DFT results

Within r2SCAN+rVV10, K₂HfI₆ (space group No. 12) is found to have a D_calc of 4.62 g/cm³, an E_hull (compound itself excluded from the hull) of 16 meV per atom and a cohesive energy per atom of 3.26 eV atom⁻¹.
Within the RPA on formation and cohesion (on r2SCAN's orbitals), arsenopyrite iron sulfarsenide (remark: from grey As) is found to have a ΔEf^RPA of -0.47 eV atom⁻¹.